DFT results

| Crystal | Space group | System | Theory | Remark | Result |
|---|---|---|---|---|---|
| Cs4Bi2O5 | Cm, No. 8 | - | PBEsol | - | highest Gamma-point phonon wavenumber of the calculated cell 617.0 1/cm |
| WAlO4 | C2/m | Bi substituting for Al, 1 in 8 | LDA | doubtful | calculated maximum gap around the Fermi energy 0.665 eV |
| Hf3SiO8 | Immm, No. 71 | - | r²SCAN+rVV10 | - | calculated bandgap energy 3.32 eV |
| V3W2Mo3 | Immm | (010) surface, 4.4 Å film | PBEsol | - | surface energy γ 3.18 J m⁻² |
| AgCuAlGaSe2Te2 | C2, No. 5 | - | HSE06 | - | mean atomic volume 26.3 Å³ per atom |
| Cu2CdGeTe4 | I-42m | Ti substituting for Cu, 1 in 8 | r2SCAN | doubtful: the moment doesn't fit the electron count, so bands are partly filled on this k-mesh | total magnetization of the cell 1.454 μ_B; max. atomic spin moment ms 1.382 μ_B |
| AlGaP2Te4Se4 | P1, No. 1 | - | PBEsol | - | B0 21 GPa |
| ordered RhGa0.25Al0.75 | P4/mmm, No. 123 | Ru_Rh, 1-in-16 replacement | PBEsol | - | D(E) averaged from about 0.4 eV below to about 0.4 eV above EF 0.286 states/eV per atom |